DFT results

| crystal | space group | case | functional | electronic density of states near the Fermi level (within about 0.4 eV) [states/eV per atom] |
|---|---|---|---|---|
| MgTa3B8 | P6/mmm, no. 191 | substitutional silver impurity at the magnesium site, substitution level 1/4 | r2SCAN+SOC | 0.244 |